Calculated properties

Compound, System, Method, Energy of mixing from GaS and InS as such sheets [meV/atom]
ordered In0.5Ga0.5S, 2D sheet, PBE, 11.36